Calculated properties

When CsPu2Cl7 (Cmmm) is calculated with r2SCAN+U, the volume is 34 Å³ per atom.
We ran DFT-r2SCAN on tetragonal Ti5RhPt4 (P4/mmm, tetragonal) and found that its mean Bader basin volume (Ti) is 9.8 Å³, its mean Bader basin volume (Rh) is 19.2 Å³ and its mean Bader basin volume (Pt) is 21.1 Å³.